{"compound": "BaAu(HF2)F4", "space_group": "P-1", "method": "r2SCAN", "electron mass 11° off the [110] direction [m_0]": 3.1, "electron mass 10° off the [101] direction [m_0]": 3.5}
{"compound": "La4Ir2Ge", "space_group": "I-42d", "method": "r2SCAN", "Re εr at 633 nm wavelength": 6.1, "imaginary dielectric function ε2(633 nm)": 23}